Computed values

With DFT (LDA), we obtain for ZnInGaSnN4 [Pm] (remark: doubtful: it includes the strain energy of another functional's geometry) an energy of mixing from ZnGa2SnN4 and ZnIn2SnN4 in the Pmm2 structure of 5.911 meV/atom.